With vdW-DF-cx, we obtain for BaPbBr (R-3m) an elastic constant C44 of 20.70 GPa and a Poisson's ratio (Hill average) of 0.329.

Calculations on SnMg₄O₅ (I4, #79) with MACE-MPA-0 (machine-learned potential) yield an elastic constant C44 of 56.72 GPa, a Poisson's ratio (Hill average) of 0.271, a longitudinal speed of sound in a polycrystal of 6.315 km/s, a transverse speed of sound in a polycrystal of 3.540 km/s and an elastic Debye temperature of 513.9 K.

Calculations on ordered Ba₀.₅Sr₀.₅F (R3̄m, #166) with DFT-LDA yield an elastic constant C44 of 18.18 GPa, a Poisson's ratio (Hill average) of 0.344, a longitudinal speed of sound in a polycrystal of 4.340 km/s, a transverse speed of sound in a polycrystal of 2.115 km/s and an elastic Debye temperature of 240.0 K.

With PET-OMAD-S (machine-learned potential), we obtain for ZnLaP (P6₃/mmc, #194) an elastic constant C44 of 70.01 GPa, a Poisson's ratio (Hill average) of 0.228, a longitudinal speed of sound in a polycrystal of 4.979 km/s, a transverse speed of sound in a polycrystal of 2.957 km/s and an elastic Debye temperature of 357.5 K.